Calculated properties

Compound; Case; Method; Remark; Result
Ir(CH2CHCH2)(CO)3* dissociation into Ir(CH2CHCH2)(CO)2* and CO* on O-precovered Ir(211) (7.7 O/nm²); 1.82 nm² cell; harmonic transition-state theory on optB88-vdW//rev-vdW-DF2; "the same calculation in rev-vdW-DF2 missed its lab check on clean surfaces' barriers; an adsorbed state may be short-lived; it may split as it lands; may be too fast, as any rise to the separated fragments isn't counted"; "log10(k_1/s⁻¹), forward step, T = 200 °C 11.9; log10(k_1/s⁻¹), forward step, T = 300 °C 12.1; log10(k_1/s⁻¹), forward step, T = 400 °C 12.2"
CHCCHC* → CHCCH* + C* on Rh(100); -; harmonic transition-state theory on rev-vdW-DF2; this method missed its lab check on barriers; "log10(k_1/s⁻¹), forward step, T = 200 °C 4.8; log10(k_1/s⁻¹), forward step, T = 300 °C 6.3; log10(k_1/s⁻¹), forward step, T = 400 °C 7.3; log10 k_b (s⁻¹ per site, unit coverages) at 300 °C 2.6"
reaction MoO2(acac)2* + O* → MoO2(acac)* + CH3C(O)2CHC(CH3)O* on Mo(321) precovered with 7.8 O per nm²; 1.67 nm² cell, acac: acetylacetonate; harmonic transition-state theory on RPBE//rev-vdW-DF2; "the layer rearranges into a higher form than its reference, and a lower one may exist; only an estimate, as no saddle converged; may be too fast, as any rise to the separated fragments isn't counted"; "log10 of the forward rate constant in s⁻¹ at 200 °C, per site at unit coverages -24.9; log10 of the forward rate constant in s⁻¹ at 300 °C, per site at unit coverages -18.8; log10 of the forward rate constant in s⁻¹ at 400 °C, per site at unit coverages -14.4"
reaction Ru(C2H5)Cp(CO)2* + O* → Ru(C2H5)Cp(CO)* + CO2* on Ru(10-11); -; harmonic transition-state theory on r²SCAN+rVV10//rev-vdW-DF2; "the same calculation in rev-vdW-DF2 missed its lab check on barriers; the saddle is only one stage's, and another may be higher; the barrier may be far too high, as the path may not begin at the reactant's lowest pose; DFT didn't follow the whole path"; "log10 of the forward rate constant in s⁻¹ at 200 °C, per site at unit coverages -6.0; log10 of the forward rate constant in s⁻¹ at 300 °C, per site at unit coverages -2.7; log10 of the forward rate constant in s⁻¹ at 400 °C, per site at unit coverages -0.4"